{"compound": "NbVNi6", "space_group": "C2/m", "system": "+1% uniaxial strain along [001]", "method": "DFT (PBE)", "density of electronic states g(E) within roughly 0.2 eV on either side of the Fermi level [states/eV per atom]": 0.533}